ordered In0.75Ga0.25As [Amm2, no. 38] by r²SCAN+D3(BJ) (remark: doubtful: it includes the strain energy of another functional's geometry) -> InAs–GaAs mixing energy (P42/mnm endmembers as reference) 18.24 meV per atom